Simulation summary

lutetium oxyiodide (LuOI) (P4/nmm) / r²SCAN / calculated density 7.46 g/cm³ / ΔE vs. competing phases 8 meV per atom / cohesive energy of the solid 5.72 eV/atom
holmium magnesium silicide Ho2MgSi2 (P4/mbm) / r²SCAN / calculated density 6.41 g/cm³ / ΔE vs. competing phases -51 meV per atom / electronic DOS g(EF) 0.27 per eV per atom
gold thallium lead antimonide Au4TlPbSb2 (Pm) / GGA-PBEsol / calculated density 12.32 g/cm³ / electronic DOS g(EF) 0.23 per eV per atom
PuPt4Ge12 (Im-3) / GGA-PBEsol / calculated density 9.94 g/cm³ / electronic DOS g(EF) 0.77 per eV per atom
germanium diphosphide (GeP2) (Pmc21) / r²SCAN+rVV10 / calculated density 3.33 g/cm³ / ΔE vs. competing phases 13 meV per atom / cohesive energy of the solid 3.72 eV/atom
XeIBr (P21/c) / r²SCAN / calculated density 3.58 g/cm³ / ΔE vs. competing phases 10 meV per atom / cohesive energy of the solid 0.92 eV/atom
rubidium silver palladium oxide Rb3AgPdO4 (C2/m) / r²SCAN / calculated density 5.06 g/cm³ / ΔE vs. competing phases 15 meV per atom / cohesive energy of the solid 3.30 eV/atom
Zn5Al intermetallic (P63/mmc) / r²SCAN / calculated density 6.71 g/cm³ / ΔE vs. competing phases 28 meV per atom / cohesive energy of the solid 1.80 eV/atom / electronic DOS g(EF) 0.28 per eV per atom
Sr(SH)2 (R-3m) / r²SCAN / calculated density 2.31 g/cm³ / ΔE vs. competing phases 127 meV per atom / cohesive energy of the solid 3.44 eV/atom
barium zinc germanide Ba2ZnGe3 (Imm2) / r²SCAN+rVV10 / calculated density 5.70 g/cm³ / ΔE vs. competing phases 19 meV per atom / cohesive energy of the solid 3.67 eV/atom / electronic DOS g(EF) 0.33 per eV per atom
SrLaAu4 intermetallic (Imm2) / r²SCAN / calculated density 11.29 g/cm³ / ΔE vs. competing phases 6 meV per atom / electronic DOS g(EF) 0.62 per eV per atom
barium indium hydride BaIn2H2 (P-3m1) / r²SCAN / calculated density 5.74 g/cm³ / ΔE vs. competing phases -43 meV per atom / cohesive energy of the solid 2.79 eV/atom / electronic DOS g(EF) 0.04 per eV per atom
NaAlMoO4F2 (P21/c) / r²SCAN / calculated density 3.54 g/cm³ / ΔE vs. competing phases 32 meV per atom / cohesive energy of the solid 5.38 eV/atom
stannite copper zinc silicon selenide / r²SCAN / calculated density 5.27 g/cm³ / ΔE vs. competing phases 6 meV per atom / cohesive energy of the solid 3.49 eV/atom [experiment: Cu2ZnSiSe4 (Pmn21): density 5.25 g/cm³]
wolframite-type indium tantalate / r²SCAN / calculated density 8.23 g/cm³ / ΔE vs. competing phases -58 meV per atom / cohesive energy of the solid 6.25 eV/atom
TiBrF3 (Cmc21) / rev-vdW-DF2 / calculated density 3.30 g/cm³
cerium monosilicide (CeSi) (Pnma) / r²SCAN / calculated density 5.71 g/cm³ / cohesive energy of the solid 5.06 eV/atom / electronic DOS g(EF) 1.021 per eV per atom [experiment: density 5.694 g/cm³ (X-ray)]
TlBa2O3F (I4mm) / r²SCAN+rVV10 / calculated density 7.18 g/cm³ / ΔE vs. competing phases 19 meV per atom / cohesive energy of the solid 4.79 eV/atom
Sc2NCl2 (P-3m1) / rev-vdW-DF2 / calculated density 3.41 g/cm³ / ΔE vs. competing phases -47 meV per atom / electronic DOS g(EF) 0.30 per eV per atom
Hf3Ti3CoIn2 intermetallic (P-62m) / r²SCAN / calculated density 9.31 g/cm³ / cohesive energy of the solid 4.94 eV/atom / electronic DOS g(EF) 0.976 per eV per atom
TlBiTe2 (R-3m) / r²SCAN+rVV10 / calculated density 8.00 g/cm³ / ΔE vs. competing phases -34 meV per atom / cohesive energy of the solid 2.82 eV/atom [experiment: density 8.06 g/cm³ (rhombohedral, experimental density)]
Na2O2 (C2/m) / r²SCAN / calculated density 2.40 g/cm³ / ΔE vs. competing phases 42 meV per atom / cohesive energy of the solid 3.11 eV/atom [experiment: Na2O2 (P-62m): density 2.61 g/cm³]
KMoO2N (P4mm) / r²SCAN / calculated density 4.09 g/cm³ / cohesive energy of the solid 5.01 eV/atom
sodium metavanadate (NaVO3) (R3c) / DFT-LDA / calculated density 3.99 g/cm³ [experiment: NaVO3 (β, metamunirite, Pnma): density 2.92 g/cm³ (calculated from unit cell, X-ray)]